Task: estimate the scalar-relativistic PBE0 result for a two-atom system of uncharged P and Hg in free space (lowest-energy state found, classical scattering from the repulsive branch, as a function of c.m. collision energy) (remark: not checked against measurements).
Answer: momentum-transfer cross section (at 100 eV) 4.16 Å², momentum-transfer cross section (at 300 eV) 2.61 Å², momentum-transfer cross section (at 1000 eV) 1.40 Å² and momentum-transfer cross section (at 3000 eV) 0.706 Å²

Task: estimate the scalar-relativistic PBE0 result for an isolated pair of neutral S and Ni atoms (lowest electronic state found, classical scattering by the repulsive part of the potential, by centre-of-mass energy) (remark: not checked against measurements).
Answer: momentum-transfer cross section (at 100 eV) 2.85 Å², momentum-transfer cross section (at 300 eV) 1.75 Å², momentum-transfer cross section (at 1000 eV) 0.920 Å² and momentum-transfer cross section (at 3000 eV) 0.433 Å²

Q: What does scalar-relativistic r2SCAN give for an isolated pair of neutral Ar and Pd atoms (lowest electronic state found, classical scattering by the repulsive part of the potential, by centre-of-mass energy) (remark: not checked against measurements)?
A: The momentum-transfer cross section (at 100 eV) is 3.86 Å², the momentum-transfer cross section (at 300 eV) is 2.40 Å², the momentum-transfer cross section (at 1000 eV) is 1.30 Å² and the momentum-transfer cross section (at 3000 eV) is 0.638 Å².

Q: What does scalar-relativistic CCSD(T) give for a two-atom system of uncharged Si and Ru in free space (lowest-energy state found, classical scattering from the repulsive branch, as a function of c.m. collision energy) (remark: not checked against measurements)?
A: The momentum-transfer cross section (at 100 eV) is 3.60 Å², the momentum-transfer cross section (at 300 eV) is 2.24 Å², the momentum-transfer cross section (at 1000 eV) is 1.12 Å² and the momentum-transfer cross section (at 3000 eV) is 0.539 Å².

Task: estimate the scalar-relativistic MP2 result for an isolated pair of neutral H and Ta atoms (lowest electronic state found, classical scattering by the repulsive part of the potential, by centre-of-mass energy) (remark: not checked against measurements).
Answer: momentum-transfer cross section (at 100 eV) 1.17 Å², momentum-transfer cross section (at 300 eV) 0.573 Å², momentum-transfer cross section (at 1000 eV) 0.223 Å² and momentum-transfer cross section (at 3000 eV) 0.0826 Å²

Q: What does scalar-relativistic CCSD(T) give for a two-atom system of uncharged Si and S in free space (lowest-energy state found, classical scattering from the repulsive branch, as a function of c.m. collision energy) (remark: not checked against measurements; less sure, as one determinant describes the pair poorly)?
A: The momentum-transfer cross section (at 3000 eV) is 0.297 Å².

Q: What does scalar-relativistic MP2 give for a two-atom system of uncharged H and Kr in free space (lowest-energy state found, classical scattering from the repulsive branch, as a function of c.m. collision energy) (remark: not checked against measurements)?
A: The momentum-transfer cross section (at 100 eV) is 1.01 Å², the momentum-transfer cross section (at 300 eV) is 0.432 Å², the momentum-transfer cross section (at 1000 eV) is 0.146 Å² and the momentum-transfer cross section (at 3000 eV) is 0.0464 Å².

Q: What does scalar-relativistic CCSD(T) give for an isolated pair of neutral Na and Cr atoms (lowest electronic state found, classical scattering by the repulsive part of the potential, by centre-of-mass energy) (remark: not checked against measurements; less sure, as one determinant describes the pair poorly)?
A: The momentum-transfer cross section (at 100 eV) is 2.86 Å², the momentum-transfer cross section (at 300 eV) is 1.51 Å², the momentum-transfer cross section (at 1000 eV) is 0.693 Å² and the momentum-transfer cross section (at 3000 eV) is 0.313 Å².

Q: What does scalar-relativistic CCSD(T) give for a two-atom system of uncharged As and Se in free space (lowest-energy state found, classical scattering from the repulsive branch, as a function of c.m. collision energy) (remark: not checked against measurements)?
A: The momentum-transfer cross section (at 100 eV) is 4.06 Å² and the momentum-transfer cross section (at 300 eV) is 2.50 Å².

Q: What does scalar-relativistic CCSD(T) give for a free pair of neutral thallium atoms (lowest-energy state found, classical scattering from the repulsive branch, as a function of c.m. collision energy) (remark: not checked against measurements)?
A: The momentum-transfer cross section (at 100 eV) is 6.33 Å² and the momentum-transfer cross section (at 300 eV) is 4.24 Å².

Q: What does scalar-relativistic r2SCAN give for an isolated pair of neutral Ar and Ru atoms (lowest electronic state found, classical scattering by the repulsive part of the potential, by centre-of-mass energy) (remark: not checked against measurements)?
A: The momentum-transfer cross section (at 100 eV) is 3.87 Å², the momentum-transfer cross section (at 300 eV) is 2.39 Å², the momentum-transfer cross section (at 1000 eV) is 1.27 Å² and the momentum-transfer cross section (at 3000 eV) is 0.620 Å².

Q: What does scalar-relativistic PBE0 give for an isolated pair of neutral Ti and Re atoms (lowest electronic state found, classical scattering by the repulsive part of the potential, by centre-of-mass energy) (remark: not checked against measurements)?
A: The momentum-transfer cross section (at 100 eV) is 3.88 Å², the momentum-transfer cross section (at 300 eV) is 2.58 Å², the momentum-transfer cross section (at 1000 eV) is 1.50 Å² and the momentum-transfer cross section (at 3000 eV) is 0.805 Å².

Q: What does scalar-relativistic CCSD(T) give for a two-atom system of uncharged N and In in free space (lowest-energy state found, classical scattering from the repulsive branch, as a function of c.m. collision energy) (remark: not checked against measurements)?
A: The momentum-transfer cross section (at 100 eV) is 2.80 Å², the momentum-transfer cross section (at 300 eV) is 1.63 Å², the momentum-transfer cross section (at 1000 eV) is 0.812 Å² and the momentum-transfer cross section (at 3000 eV) is 0.363 Å².

Q: What does scalar-relativistic r2SCAN give for an isolated pair of neutral Y and Hf atoms (lowest electronic state found, classical scattering by the repulsive part of the potential, by centre-of-mass energy) (remark: not checked against measurements)?
A: The momentum-transfer cross section (at 100 eV) is 4.97 Å², the momentum-transfer cross section (at 300 eV) is 3.21 Å², the momentum-transfer cross section (at 1000 eV) is 1.83 Å² and the momentum-transfer cross section (at 3000 eV) is 1.02 Å².

Task: estimate the scalar-relativistic r2SCAN result for a two-atom system of uncharged Br and Rb in free space (lowest-energy state found, classical scattering from the repulsive branch, as a function of c.m. collision energy) (remark: not checked against measurements).
Answer: momentum-transfer cross section (at 100 eV) 4.94 Å², momentum-transfer cross section (at 300 eV) 2.90 Å², momentum-transfer cross section (at 1000 eV) 1.50 Å² and momentum-transfer cross section (at 3000 eV) 0.787 Å²

Q: What does scalar-relativistic MP2 give for a two-atom system of uncharged B and As in free space (lowest-energy state found, classical scattering from the repulsive branch, as a function of c.m. collision energy) (remark: not checked against measurements)?
A: The momentum-transfer cross section (at 100 eV) is 2.11 Å², the momentum-transfer cross section (at 300 eV) is 1.13 Å², the momentum-transfer cross section (at 1000 eV) is 0.517 Å² and the momentum-transfer cross section (at 3000 eV) is 0.206 Å².

Task: estimate the scalar-relativistic r2SCAN result for a two-atom system of uncharged Cu and I in free space (lowest-energy state found, classical scattering from the repulsive branch, as a function of c.m. collision energy) (remark: not checked against measurements).
Answer: momentum-transfer cross section (at 100 eV) 4.31 Å², momentum-transfer cross section (at 300 eV) 2.81 Å², momentum-transfer cross section (at 1000 eV) 1.58 Å² and momentum-transfer cross section (at 3000 eV) 0.832 Å²

Task: estimate the scalar-relativistic r2SCAN result for a two-atom system of uncharged Br and Cs in free space (lowest-energy state found, classical scattering from the repulsive branch, as a function of c.m. collision energy) (remark: not checked against measurements).
Answer: momentum-transfer cross section (at 100 eV) 5.73 Å², momentum-transfer cross section (at 300 eV) 3.44 Å², momentum-transfer cross section (at 1000 eV) 1.84 Å² and momentum-transfer cross section (at 3000 eV) 0.958 Å²

Task: estimate the scalar-relativistic CCSD(T) result for an isolated pair of neutral F and Cr atoms (lowest electronic state found, classical scattering by the repulsive part of the potential, by centre-of-mass energy) (remark: not checked against measurements).
Answer: momentum-transfer cross section (at 100 eV) 2.18 Å², momentum-transfer cross section (at 300 eV) 1.24 Å² and momentum-transfer cross section (at 1000 eV) 0.618 Å²

Task: estimate the scalar-relativistic ωB97M-V result for a two-atom system of uncharged Na and Te in free space (lowest-energy state found, classical scattering from the repulsive branch, as a function of c.m. collision energy) (remark: not checked against measurements; the basis may hold a barely bound electron too tightly).
Answer: momentum-transfer cross section (at 3000 eV) 0.515 Å²

Task: estimate the scalar-relativistic MP2 result for a two-atom system of uncharged Si and Tl in free space (lowest-energy state found, classical scattering from the repulsive branch, as a function of c.m. collision energy) (remark: not checked against measurements).
Answer: momentum-transfer cross section (at 100 eV) 4.17 Å², momentum-transfer cross section (at 300 eV) 2.60 Å² and momentum-transfer cross section (at 1000 eV) 1.38 Å²

Task: estimate the scalar-relativistic CCSD(T) result for a two-atom system of uncharged H and Os in free space (lowest-energy state found, classical scattering from the repulsive branch, as a function of c.m. collision energy) (remark: not checked against measurements; less sure, as one determinant describes the pair poorly).
Answer: momentum-transfer cross section (at 1000 eV) 0.229 Å² and momentum-transfer cross section (at 3000 eV) 0.0847 Å²

Q: What does scalar-relativistic CCSD(T) give for an isolated pair of neutral Si and In atoms (lowest electronic state found, classical scattering by the repulsive part of the potential, by centre-of-mass energy) (remark: not checked against measurements)?
A: The momentum-transfer cross section (at 100 eV) is 3.82 Å², the momentum-transfer cross section (at 300 eV) is 2.34 Å², the momentum-transfer cross section (at 1000 eV) is 1.21 Å² and the momentum-transfer cross section (at 3000 eV) is 0.576 Å².

Q: What does scalar-relativistic LDA give for a two-atom system of uncharged Zr and Cd in free space (lowest-energy state found, classical scattering from the repulsive branch, as a function of c.m. collision energy) (remark: not checked against measurements)?
A: The momentum-transfer cross section (at 100 eV) is 4.99 Å², the momentum-transfer cross section (at 300 eV) is 3.16 Å², the momentum-transfer cross section (at 1000 eV) is 1.81 Å² and the momentum-transfer cross section (at 3000 eV) is 0.966 Å².